First-principles data

According to r²SCAN, SrDy3Si4 (P21/m, No. 11) has a mean atomic volume of 22.8 Å^3/atom.
According to r²SCAN+U+rVV10, KGdCu2O4 (P4/mmm, No. 123) has a mean atomic volume of 13.0 Å^3/atom.